First-principles data

Q: What does r²SCAN give for Li4Hf2Se5S (space group Pm)?
A: The reciprocal of the direction-averaged inverse hole effective mass is 0.581 mₑ and the 50th-percentile optical transition energy is 5.453 eV.

Task: estimate the optB88-vdW result for MgSiB4 (space group Cmmm).
Answer: DOS near E_F (about ±0.4 eV) 0.151 states/eV per atom

Task: estimate the optB86b-vdW result for TiPd (space group P4/nmm) (remark: doubtful: it includes the strain energy of another functional's geometry).
Answer: formation enthalpy -0.52 eV atom⁻¹

Task: estimate the DD-RSH-CAM result for LuBiC3N6 (space group R3).
Answer: calculated minimum direct energy gap 4.805 eV and 50th-percentile optical transition energy 7.615 eV

Task: estimate the GGA-PBEsol result for Rh5NiAl6 (space group Cmmm).
Answer: calculated band gap 0.00 eV

Task: estimate the vdW-DF3-opt2 result for CrGa12 (space group Im-3).
Answer: atomic volume 16.7 Å³/atom

Q: What does optB88-vdW give for W5MoN6 (space group P3m1) ((0001)-plane biaxial strain: +2%)?
A: The DOS near E_F (about ±0.4 eV) is 0.725 states/eV per atom, the energy difference ΔE with respect to the unstrained lattice is 11.51 meV per atom and the direction-averaged in-plane stress σ_ip (positive for tension) is 7.608 GPa.

Task: estimate the SCAN+rVV10 result for BaPb2Te3 (space group P-3m1).
Answer: reciprocal of the direction-averaged inverse hole effective mass 0.290 mₑ

Q: What does TPSS give for WInO4 (space group Cmmm)?
A: The DOS near E_F (about ±0.2 eV) is 0.207 states/eV per atom.

Task: estimate the OFR2 result for cobalt oxyfluoride (CoOF) (space group P4_12_12) (remark: not the ground state).
Answer: calculated band gap 0.00 eV

Q: What does GGA-PBEsol give for Fe4ZnGa (space group C2/m) (spin spiral, turn angle 120°)?
A: The net magnetization is 0.00 μB/atom.

Q: What does SevenNet-l3i5 (machine-learned potential) give for Hf3VCo4 (space group P4/mmm)?
A: The atomic volume is 14.8 Å³/atom.